Computed values

| Crystal | Space group | System | Functional | Remark | Result |
|---|---|---|---|---|---|
| monoclinic Ga₂S₃ | - | T/K = 600 | r2SCAN | - | 50% thermal conductivity accumulation frequency 47 cm-1; 90% thermal conductivity accumulation frequency 91 cm-1 |
| MnPd₂ | Pnma | T/K = 300 | r2SCAN | - | phonon frequency at 50% of cumulative κ_lat (grain size 100 nm) 81 cm-1; phonon frequency at 90% of cumulative κ_lat (grain size 100 nm) 151 cm-1 |
| ordered In₀.₇₅Al₀.₂₅N | Cm | - | r2SCAN | - | rms displacement u_rms of N along [100] at T = 298 K 0.072 Å; rms displacement of N along the b axis at 298 K 0.073 Å; u_rms,∥c(N, 298 K) 0.072 Å |
| Sc₄As₂PS | P2/m | - | r2SCAN | - | electrical resistivity at 300 K 16 μΩ·cm |
| MoN | P6₃/mmc | - | r2SCAN | - | relative increase in electrical resistivity with temperature at 300 K 0.41 % per K; volume resistivity at 77 K 2.2 μΩ·cm; resistivity of a 8 nm nanowire along the most favorable of the three axes at 300 K 19 μΩ·cm; electronic mean free path λ at T = 300 K weighted by contribution to the current 4.5 nm; Drude relaxation time at 300 K 5.6 fs; Wiedemann–Franz electronic thermal conductivity at 300 K 39 W/m-K |
| TlNbOBr₄ | C2 | - | r2SCAN+rVV10 | - | specific heat capacity at constant volume cV (T = 298 K) 0.256 J/g·K |
| Gd₂Mo₂O₇ | I4₁/a | - | r2SCAN+U | - | αV/3 at 300 K 9.2 ×10⁻⁶ K⁻¹; mean coefficient of linear thermal expansion from 300 to 1000 K 10.3 ×10⁻⁶ K⁻¹; fully quasi-harmonic thermal expansion coefficient at 300 K 9.9 ×10⁻⁶ K⁻¹; mode-averaged Grüneisen parameter ⟨γ⟩ at T = 300 K 2.03; thermal pressure slope αV·KT at 300 K 5.2 MPa/K; zero-point lattice expansion ΔV/V 0.61 % of volume |
| ε-Ag₂V₄O₁₁ | - | - | r2SCAN | - | maximum phonon frequency 1027 cm-1; mean phonon frequency 370 cm-1; Debye temperature ΘD based on the mean phonon frequency ⟨ω⟩ 709 K; largest frequency gap in the phonon band structure 47 cm-1; zero-point energy (ZPE) 68.8 meV/atom; specific heat capacity at constant volume cV (T = 298 K) 0.536 J/g·K |
| Ag₂BiScSe₄ | P2/m | - | r2SCAN+SOC | The undoped crystal's own electrons and holes change the coefficient by 10 μV/K or more up to 10¹⁸ per cm³ at 600 K and up to 10¹⁹ at 900 K, and the second set's often at heavier doping and lower temperature too. Those values hang on the gap, and on giving electrons and holes the same relaxation time. r2SCAN usually makes a gap too narrow. HSE06 gives these bands a gap of 0.70 eV | undoped electrical conductivity over relaxation time at 300 K 0.00011 ×10¹⁸ per Ω m s; undoped electrical conductivity over relaxation time at 600 K 0.043 ×10¹⁸ per Ω m s; undoped electrical conductivity over relaxation time at 900 K 0.47 ×10¹⁸ per Ω m s |
| NiGaO₃ | P-1 | - | r2SCAN+U | - | dNN(Ni–O) 1.88 Å; dNN(Ga–O) 1.89 Å |
| Be₂(BO₃)(OH)·H₂O | P1 | - | r2SCAN+rVV10 | - | per-axis rms displacement of Be atoms from equilibrium at 298 K 0.081 Å; per-axis rms displacement of H atoms from equilibrium at 298 K 0.153 Å; per-axis rms displacement of B atoms from equilibrium at 298 K 0.074 Å; per-axis rms displacement of O atoms from equilibrium at 298 K 0.094 Å |
| antiperovskite Sr₃SnO | Pm-3m | - | r2SCAN+rVV10 | - | dω_max/dP 10.2 cm-1/GPa; Grüneisen parameter of the highest-frequency mode 1.98; lowest Grüneisen parameter among modes from 50 cm-1 upward 0.5; bulk modulus B 50 GPa |